Computed values

At the r2SCAN+rVV10 level, the reaction Si3H8(g) → SiH(SiH3)2* + H* (dissociative adsorption) at two top atoms that face each other across a trough (bare Si and bare Si) on otherwise H-saturated Si(110) (surface cell area 1.25 nm²) (remark: the saddle may be that of another motion) shows a d(Si–Si) at the TS (bond formed) of 3.48 Å, a transition-state interatomic distance of the H–Si bond made in the reaction of 1.71 Å, a TS bond length of the Si–H bond that is cleaved of 1.63 Å and a lower bound on the imaginary frequency of the transition state of 49 cm^-1.